DFT results

| crystal | symmetry | case | functional | formation enthalpy [eV] |
|---|---|---|---|---|
| MoNiCu | P-6m2 | neutral nickel vacancy, 36-atom cell, from the pure elements | PBEsol | 2.3 |